optB88-vdW//r2SCAN+rVV10 predicts that RuO4 adsorbed on a full inhibitor layer of 1,3-dimethylimidazol-2-ylidene (bound by IMe + H* → C5H9N2*; 0.7 per nm²) on methyl-functionalized amorphous SiO2 (model of SiOCH) with 2.8 Si-CH3/nm² and 1.4 OH/nm² (slab cell with a surface area of 1.45 nm²) (remark: not checked against measurements; one patch of a glass that a learned potential made; the slab may have a lower form) has an E_ads of the molecule (negative = bound) of -0.53 eV.

optB88-vdW//r2SCAN+rVV10 gives (cyclopentadienyl)trimethoxohafnium adsorbed on a full inhibitor layer of (dimethylamino)trimethylsilane (bound by SiMe3(NMe2) → SiC5H14N* + ½ H2; 2.0 per nm²), less one molecule per cell, on bare W(110) slab (slab cell with a surface area of 1.48 nm²) (remark: not checked against measurements) an E_ads of the molecule (negative = bound) of -2.90 eV.

optB88-vdW//r2SCAN+rVV10 predicts that (1-ethyl-1,4-cyclohexadiene)(ethylbenzene)ruthenium adsorbed on a full inhibitor layer of butanal (bound by butanal → C4H7O* + ½ H2; 3.8 per nm²), less one molecule per cell, on bare Ru(0001) slab (slab cell with a surface area of 1.57 nm²) (remark: not checked against measurements) has an E_ads of the molecule (negative = bound) of -1.10 eV.